Calculations on a C antisite on the Si site next to a Ti atom occupying a Si lattice site (C_{Si}–Ti_{Si}) in 4H-SiC (4H polytype, charge -1, C1 symmetry, local vibrational mode: the 4th highest of 5, mostly of atoms other than the defect's C, in a phonon gap) with DFT-r2SCAN yield a share of the mode's kinetic energy (on a C 1.60 Å from the defect's C) of 0.18, a share of the mode's kinetic energy (on a C 1.69 Å from the defect's C) of 0.16, a share of the mode's kinetic energy (on a nearby C, the higher in share of 2 such) of 0.14, a share of the mode's kinetic energy (on a nearby C, the lower in share of 2 such) of 0.12, a share of the mode's kinetic energy (on a C 1.66 Å from the defect's C) of 0.08 and a share of the mode's kinetic energy (on a nearby Ti) of 0.04.

Calculations on a C atom (in C8H10O2Ru; bonded to 3 H and C; one of 2 alike) of the adsorbed product of the step Ru(dmbd)(CO)3 → Ru(dmbd)(CO)2* + CO* (dmbd = 2,3-dimethylbutadiene) on clean Ta(110) surface (θ = 0.81 nm⁻²) with r²SCAN ΔSCF on r²SCAN+rVV10 geometries (remark: not checked against measurements; the product may have lower forms; a charge-transfer final state, so the main line may lie higher) yield a core-level C 1s binding-energy shift (relative to C bonded to 3 H and C in gaseous Ru(dmbd)(CO)3, after adding the adsorbate-free surface's work function) of -1.41 eV.

Calculations on gaseous triplet CuH(CH3O)I with ωB97X-D3(BJ) (remark: a species has a lower, rearranged form; a species is a high-lying triplet, not what would really form) yield a dipole moment of 3.93 D.

With TASK on r²SCAN+rVV10 geometries, we obtain for the TiN/o-ZrO2/TiN stack in short circuit ((001)-oriented Pca2_1 film, Ti-terminated (111) electrodes) (8 cation planes thick, rock-salt TiN strained to fit the film, abrupt single-domain model, polarization counted from cubic fluorite, with 1/2 O removed and 1/2 N added for each outermost cation at its top interface, polarized away from the top interface) (remark: not checked against measurements; a band edge is near the Fermi level in r2SCAN+rVV10, so carriers may spill into the film; electrons in the film probably pin an interface's barrier; a band edge is near the Fermi level in r2SCAN+rVV10, so carriers may spill into the film in the reference capacitor; electrons in the film probably pin an interface's barrier in the reference capacitor) a shift of the top interface's electron barrier from the stoichiometric interface's of 0.17 eV.

With DFT-PBEsol, we obtain for one W atom adsorbed on Cu(100) containing 25 at.% W in the topmost layer (remark: a lower site may have been missed; the adatom is metastable, as it's lower once it enters or rearranges the surface; the adatom is partly embedded, or the surface buckles under it; the added element's arrangement is assumed) an energy change on exchange with a surface atom of -1.135 eV.

With r²SCAN ΔSCF on HSE06 geometries, we obtain for an Al atom (bonded to 3 N at 1.80 to 1.82 Å; 2.4 Å from the defect's centre; 3.3 Å into the Al0.25Ga0.75N from the interface at the Ga face (0001) of Al0.25Ga0.75N) at an N vacancy (charge +3; 4.0 Å into the Al0.25Ga0.75N from the interface at the Ga face (0001) of Al0.25Ga0.75N) in a stack of Al2O3-covered Al0.25Ga0.75N(0001) (remark: atoms' shifts narrowly missed their lab check; one small model of the interface; the glass has partly ordered; the frozen core made Al's shifts 12% off in test molecules) a core-level Al 2p binding-energy shift (relative to the same atom without the defect) of 1.74 eV.

Calculations on a Si atom (bonded to 3 O at 1.66 to 1.74 Å and 1 Ti at 2.78 Å; 1.2 Å from the defect's centre; 2.6 Å into the amorphous SiO2 from the electrode's outer plane) at an O vacancy (1.9 Å into the amorphous SiO2 from the electrode's outer plane) in a stack of amorphous SiO2 between TiN(001) electrodes with 1.7 more O per nm² with r²SCAN ΔSCF (remark: atoms' shifts narrowly missed their lab check; one small model of the interface; the shift's zero is unsure by a few tenths of an eV; the frozen core made Si's shifts 12% too large in test molecules) yield a core-level Si 2p binding-energy shift (relative to the mean line 3 to 5.5 Å from the metal in the amorphous SiO2 without the defect) of -2.19 eV.

Calculations on La on Al's site next to interstitial H in α-Al2O3 [R-3c] (charge 0, spin 1/2, about C1 symmetry, nucleus: O with 4 Al at 1.85 to 1.98 Å and 1 H at 2.08 Å, 2.08 Å from the atom with the most spin) with DFT-HSE06 (remark: this charge is never the stable one) yield a principal ¹⁷O hyperfine value (smallest in size) of -26.5 MHz, a principal ¹⁷O hyperfine value (middle in size) of -26.6 MHz, a principal ¹⁷O hyperfine value (largest in size) of -51.6 MHz and a core-polarization part of the isotropic ¹⁷O hyperfine coupling of 6.10 MHz.

Calculations on an O atom (bonded to 4 Zn; 3.47 Å from the defect) at an O vacancy (charge 0; the missing O was bonded to 3 Zn; nearest metals Zn at 1.5 Å, Zn at 1.7 Å, Zn at 1.7 Å, Zn at 2.9 Å and Zn at 3.2 Å) in non-crystalline In-Zn oxide of metal composition In:Zn = 1:2 with HSE06 on r²SCAN geometries (remark: such values missed their lab check; a learned potential made the glass) yield a quadrupole coupling C_Q of ¹⁷O of 2.23 MHz.

With harmonic transition-state theory on rev-vdW-DF2, we obtain for HCOOH* dissociation to COOH* and H* on the Mo(110) surface with 2.3 preadsorbed EtCp ligands per nm² (slab cell with a surface area of 1.75 nm²) (remark: this method missed its lab check on clean surfaces' barriers; the barrier may be far too high, as the path may not begin at the reactant's lowest pose; any barrier to entering the layer is left out) a log10 of the reaction probability per collision from the gas (300 °C, if the layer doesn't block it) of 0.0.

With CCSD(T)//ωB97X-D3(BJ), we obtain for the exchange reaction TaH2(CH3)Cl2(g) + SiH4(g) → TaH3Cl2(g) + SiH3CH3(g) (remark: not checked against measurements) a reaction enthalpy at 298 K of -3.5 kJ/mol.

With HSE06 on r²SCAN geometries, we obtain for an O atom (bonded to 3 In and 1 Zn; 3.48 Å from the defect) at an O vacancy holding one H (charge -1; as H on metal; the missing O was bonded to 1 Ga and 3 Zn; nearest metals Zn at 1.6 Å, Zn at 1.8 Å, Ga at 1.9 Å, Zn at 2.0 Å and In at 3.4 Å) in amorphous-phase InGaZnO4 (remark: such values missed their lab check; a learned potential made the glass; metals trap two of the electrons, and in HSE06 such forms are almost never as stable as charge +1) a quadrupole coupling C_Q of ¹⁷O of -3.28 MHz.

With DFT-HSE06, we obtain for a B atom occupying a Si lattice site next to a K interstitial (B_{Si}–K_{i}) in quartz (SiO2) [P3_221] (charge +1, spin 1/2, about C1 symmetry, nucleus: B with 3 O at 1.35 to 1.38 Å, part of the defect, 2.79 Å from the atom with the most spin) (remark: in a test radical the isotropic part was over 25% off the all-electron value) an isotropic ¹¹B hyperfine coupling a of -0.32 MHz and an axial ¹¹B hyperfine coupling b (A∥ = a + 2b) of 1.01 MHz.

Calculations on Ti migration by the vacancy mechanism in ScAl [Pm-3m] (on Sc's site, paired with a vacancy of Sc) with DFT-r2SCAN (remark: not checked against measurements; the whole cell distorts, so it may depend on the cell's size; activation energies built on it missed their lab check) yield a migration barrier (in all three dimensions) of 1.75 eV and a top of the highest hop in which the guest moves (above the lowest guest-vacancy pair) of 1.75 eV.

With r²SCAN with HSE06 band edges, we obtain for Ti on Mg's site in MgAl2O4 spinel [Fd-3m] (remark: less sure for a partly filled d or f shell; the host's gap may be too narrow; this method missed its lab check) a transition level above valence band (+2/+1) of 3.92 eV, a transition level below conduction band (+2/+1) of 3.27 eV, a transition level above valence band (+1/0) of 5.41 eV and a transition level below conduction band (+1/0) of 1.77 eV.

With DFT-r2SCAN, we obtain for indium- and lanthanum-codoped wurtzite AlN, with 16.7% and 16.7% of cation sites occupied, respectively (stress-free, Al32In8La8N48 SQS supercell, one configuration, monodomain) (remark: the same calculation in r2SCAN+rVV10 missed its lab check) a piezoelectric constant d33 of 6.4 pm/V, a piezoelectric constant d31 of -3.2 pm/V, a piezoelectric constant d15 of -7.0 pm/V and a piezoelectric constant d33,f of a clamped film (along c) of 4.19 pm/V.

With rev-vdW-DF2, we obtain for the band of the Ta-N stretch of N bonded to two C and Ta (2 modes per cell) at the reacting site after the step Ta(NMe2)5 → Ta(NMe2)4* + NMe2* on clean Ru(0001) surface (1.0 nm² per periodic cell) (remark: such values missed their lab check in r2SCAN+rVV10; the product may have lower forms) a harmonic wavenumber (intensity-weighted mean) of 308 cm-1.

With DFT-r2SCAN, we obtain for a H interstitial (H_{i}) in cubic CoSi2 [Fm-3m] (H at its preferred site, with 1 Co in its coordination shell) (remark: rough, from a coarse k-mesh) a relaxation volume of 2.3 Å³.

Calculations on a 4-atom Al cluster on monolayer MoSe2 (unreacted with the surface) with rev-vdW-DF2 (remark: the same calculation in r2SCAN+rVV10 missed its lab check) yield an energy of the heaped or upright form less the flat-lying form of 0.68 eV.

With LAK on r²SCAN geometries, we obtain for an O atom (bonded to 2 In, 1 Ga and 1 Zn; 3.26 Å from the defect) at an O vacancy (charge +2; the missing O was bonded to 1 In, 1 Ga and 1 Zn; nearest metals In at 2.2 Å, Ga at 2.5 Å, Zn at 2.7 Å, Zn at 2.7 Å and In at 3.5 Å) in amorphous In-Ga-Zn oxide (In:Ga:Zn = 3:2:1) (remark: such values missed their lab check; a learned potential made the glass) a quadrupole coupling C_Q of ¹⁷O of -2.13 MHz.

Calculations on the removal of one surface atom as H2O(g) on previously adsorbate-free (110) face of rutile-structure GeO2 loaded with 2.8 HBr per square nanometer (1.07 nm² slab cell) with rev-vdW-DF2//r²SCAN+rVV10 (remark: not checked against measurements; an upper bound; sensitive to the slab's thickness) yield a removal energy (at the easiest site found, with any ligands taken from the surface) of 2.96 eV.

With RPBE on r²SCAN geometries, we obtain for Sn diffusion by exchange with a vacancy in trigonal W2C [P-31m] (at a W lattice site with a paired W vacancy, rich limits bounded by the pure elements or by spontaneously forming vacancies, no competing compounds included) (remark: the same calculation in r2SCAN missed its lab check; diffusion in real samples may be far faster) an activation energy of diffusion with equilibrium vacancies (W-rich) of 3.66 eV and an activation energy of diffusion with equilibrium vacancies (C-rich) of 3.60 eV.

With DFT-r2SCAN, we obtain for He hopping between interstitial positions in orthorhombic ZrSi2 [Cmcm] (highest saddle point along the three-dimensional migration path, He adjacent to 1 Zr and 2 Si) a Bader charge of He of -0.17 e and a Bader volume of He of 4.1 Å³.

Calculations on an O atom (bonded to 4 In; 3.97 Å from the defect) at an O vacancy with one H 3.4 Å away (charge -1; as H on metal; the missing O was bonded to 1 In, 1 Ga and 2 Zn; the metals nearest to the vacant site are In at 1.4 Å, In at 2.1 Å, In at 2.1 Å, Zn at 3.0 Å and Ga at 3.4 Å) in a-In–Ga–Zn–O with cation ratio In:Ga:Zn = 4:2:3 with HSE06 on r²SCAN geometries (remark: such values missed their lab check; a learned potential made the glass; metals trap two of the electrons, and in HSE06 such forms are almost never as stable as charge +1) yield a quadrupole coupling C_Q of ¹⁷O of 2.42 MHz.

Calculations on a surface O atom (bonded to H and 2 Zn; accepting an H bond from O; 0.1 Å above the adsorbate-free surface's top heavy atom) beside intact adsorbed SiH2I2 on hydroxylated wurtzite ZnO(0001) with a bridging OH density of 5.6 × 10¹⁴ cm⁻² (θ = 0.92 nm⁻²) with r²SCAN ΔSCF on r²SCAN+rVV10 geometries (remark: its lab check passed, but had no case like this; the slab has an unscreened polarization field; the slab's own field lowers the top's lines by roughly 0.2 eV against the substrate's; at best metastable, as a reacted form is lower; a bond of the surface opens) yield a core-level O 1s binding energy (from the vacuum level of the adsorbate-free surface, calibrated to one measured line) of 534.75 eV, a core-level O 1s binding-energy shift (relative to the substrate's own line) of 1.47 eV and an initial-state part of the O 1s shift (relative to the substrate's own line) of 0.42 eV.

With PBEsol on r²SCAN geometries, we obtain for Hf migration by the vacancy mechanism in TiB2 [P6/mmm] (on Ti's site, paired with a vacancy of Ti) (remark: not checked against measurements; activation energies built on it missed their lab check) a migration barrier (within the (001) plane) of 6.72 eV, a upper bound on the migration barrier (in all three dimensions) of 10.93 eV and a top of the highest hop in which the guest moves (above the lowest guest-vacancy pair) of 6.72 eV.

With DD-PBE0 on HSE06 geometries, we obtain for N on Ge's site next to a vacancy of Ge in diamond-cubic Ge [Fd-3m] (at the measured lattice, charge 0, spin 1/2, about Cs symmetry, nucleus: Ge with 4 Ge at 2.45 to 2.47 Å, 2.47 Å from the atom with the most spin, mean of 2 alike) (remark: probably depends on the cell's size; sensitive to the k-mesh) a net spin on the atom (in its Voronoi cell) of 0.042 electrons.

With BEEF-vdW on rev-vdW-DF2 geometries, we obtain for an ordered monolayer of the phosphonic acid C6H7O3P (R-PO(OH)2 → RPO3H* + ½ H2, R = phenyl) on bare Pt(111) (5 molecules per nm², 2 per cell) (remark: this kind of calculation missed its lab check; such changes were mostly too negative; includes a rearrangement of the surface) a change in work function on coating of -2.43 eV.

With DFT-r2SCAN, we obtain for a free-standing [0001] NW (diameter 1 nm) of hexagonal Re [P6_3/mmc] (24 atoms per unit cell) a share of the bulk's bonds lost in the ideal cut (bonds of up to 3.29 Å) of 25 % and a share of undercoordinated atoms in the ideal cut of 75 %.

Calculations on the reaction iPr-dad* → 2 CH3CH(CH3)NCH* on Al-terminated NiAl(100) (iPr-dad: 1,4-diisopropyl-1,4-diazabutadiene) with optB88-vdW//rev-vdW-DF2 (remark: the same calculation in rev-vdW-DF2 missed its lab check) yield an activation barrier from the adsorbed reactant of 0.78 eV and an energy of the transition state relative to the gas-phase reactant of -3.55 eV.

With LAK on r²SCAN geometries, we obtain for an In atom (bonded to 6 O; 3.07 Å from the defect) at interstitial H (charge +1; as a hydroxyl; nearest metals Zn at 2.5 Å, In at 2.6 Å, In at 2.7 Å, In at 2.9 Å and In at 3.1 Å) in non-crystalline In-Zn oxide of metal composition In:Zn = 5:1 (remark: such values missed their lab check, which had only other elements; a learned potential made the glass) a quadrupole coupling C_Q of ¹¹⁵In of 149 MHz.

Calculations on an extra B atom in amorphous Cu50Ta50 (relaxed from the largest voids, mean over sites) with PBEsol on r²SCAN geometries (remark: the same calculation in r2SCAN missed its lab check; a learned potential made the glass; single hops understate the barrier to diffusion) yield a barrier of the easiest single hop of 0.91 eV.